Pd₂Si in P6̄2m, #189, (202̄1) face
functional: PBEsol
work function: 4.85 eV
experiment: Pd2Si (P-62m): work function = 5.1 eV (approximate mid-value of reported values)

LaZn₁₁ in I4₁/amd, #141, (321) face
functional: r²SCAN
surface energy: 1.18 J/m²

SrNi₇C₃₂O₃₂ in R3, #146, no spin
functional: r²SCAN+rVV10
density: 1.98 g/cm³
cohesive energy: 5.82 eV/atom
states at Fermi level: 0.31 per eV per atom

ScF in Fm-3m, no spin
functional: r²SCAN
density: 3.92 g/cm³
cohesive energy: 4.37 eV/atom
states at Fermi level: 1.488 per eV per atom